Computed values

| Formula | Symmetry | System | Functional | Result |
|---|---|---|---|---|
| MoMn2B4 | Immm | - | revTPSS | density 7.08 g/cm³; states at Fermi level 0.28 per eV per atom |
| PtC | P-1 | - | r2SCAN+rVV10 | density 14.39 g/cm³; energy above competing phases 68 meV/atom; cohesive energy 6.85 eV/atom; states at Fermi level 0.85 per eV per atom |
| Zn2O(CN2) | P-4m2 | - | r2SCAN+rVV10 | formation energy -0.66 eV/atom |
| Ga2TeSe2 | I41md | - | G0W0 with spin-orbit coupling | calculated band gap 2.82 eV |
| ScTi3N5 | P-1 | - | r²SCAN | volume 10.9 Å³/atom |
| Li5NiN2 | P6/mmm | double counting: fixed, bands: pbesol, kelvin: 600 | PBEsol+DMFT at 600 K with a fixed double counting | magnetic ions' share of the states at the poorer edge of the gap by DMFT, taken as 0 if there is no gap or a wide band sets it 51 % |
| rutile NiO2 | - | double counting: following, bands: r2scan, kelvin: 600 | r2SCAN+DMFT at 600 K with no U on the anions, paramagnetic | paramagnet's gap by DMFT 0.0 eV; mass enhancement by DMFT 1.09; electronic heat capacity coefficient γ by DMFT, per formula unit 6.6 mJ/(mol K²); paramagnet's largest lasting local moment along one axis by DMFT 0.08 μB; largest instantaneous local moment along one axis by DMFT 1.20 μB |
| ZrCrSi | P-62m | - | r²SCAN | formation energy -0.61 eV/atom |